Within mBEEF, a (110)-oriented surface of AlMgPdPt (F-43m) (17.4 Å thick) is found to have a calculated E_gap of 0.0 eV. Within HSE06, Pd7SnGe2 (I4/mmm) is found to have a calculated E_gap of 0.0 eV. Within LDA, a (100)-cut slab of GeS5Sc5 (~11 Å thick, indexed on the ordered crystal's axes) is found to have a calculated E_gap of 0.0 eV. The (110) surface of MoCoGa (I4mm) (13.7 Å film) was studied in HSE06, where its calculated E_gap equals 0.0 eV. A (110)-oriented surface of AlCu2Y3 (P4/mmm) (7.3 Å thick) was studied in r2SCAN+D3(BJ)-ATM, where its calculated E_gap equals 0.0 eV. A (100)-oriented surface of AsCa2MgSb (Cmc21) (4.4 Å thick) was studied in HSE12s+SOC, where its calculated E_gap equals 0.9 eV. Within PBEsol, a (010)-oriented surface of Mo6NbV2W3 (Cmmm) (14.0 Å thick) is found to have a calculated E_gap of 0.0 eV. Within HSE06, a (110)-oriented surface of CoPt4 (I4/m) (12.9 Å thick) is found to have a calculated E_gap of 0.0 eV. Within HSE06, a two-dimensional (2D) nanosheet of Mn2S6Ti (C2/m) (layer number N = 1) (remark: doubtful: the k-points may have missed a band edge, or a crossing of bands) is found to have a calculated E_gap of 0.7 eV. Within HSE06, the (101) surface of Ti5CuAl4 (P4/mmm) (8.3 Å film) is found to have a calculated E_gap of 0.0 eV. Within LDA, a (10-10)-oriented surface of Cu3Ni6SbSn2 (P-3m1) (10.8 Å thick) is found to have a calculated E_gap of 0.0 eV. Within HISS, a (100) film of Ca3Mg2Zn2 (about 11 Å thick (on the ordered crystal's own axes)) is found to have a calculated E_gap of 0.0 eV. A (110) film of Pt3Ag7 (about 9 Å thick ({111} on the underlying cubic axes)) was studied in BEEF-vdW, where its calculated E_gap equals 0.0 eV. GeSi2Sn3 (I-4m2) was studied in HSE06, where its calculated E_gap equals 0.8 eV. Within HSE06, a (001)-cut slab of AgBS2 (thickness: approx. 9 Å, indexing: ordered cell, substitution: Se for outermost S) is found to have a calculated E_gap of 2.7 eV. MoSe4Zr (Cm) was studied in HSE06+D3(BJ), where its calculated E_gap equals 0.5 eV.